Simulation summary

Task: estimate the HSE06 result for rhombohedral In2C3N6 (R-3c, #167).
Answer: calculated direct gap Eg^dir 3.37 eV and calculated electronic band gap Eg with SOC included 3.37 eV